Computed values

AsNb$_{6}$P$_{5}$ in Imm2, orthorhombic, (010) surface plane, d$_{slab}$ = 15.1 Å | PBEsol | mean nearest-neighbour (NN) spacing: 2.493 Å | slab thickness d between the centres of the outermost atoms: 13.38 Å | minimum nearest-neighbour distance: 2.428 Å
SSeZn$_{2}$ in R3m, rhombohedral, $\mathrm{Bi_{Se}}$ defect, Bi doping level: 14.3% | PBEsol (remark: doubtful: the moment doesn't fit the electron count, so bands are partly filled on this k-mesh) | M$_{tot}$ per cell: 0.777 μB | largest single-site spin moment (m$_{max}$): 0.188 μB